Compound, Method, Lattice parameter a [Å], measured
AuBe5-type ZrNi₅, DFT (PBE), 6.704, a = 6.702 Å (C15b)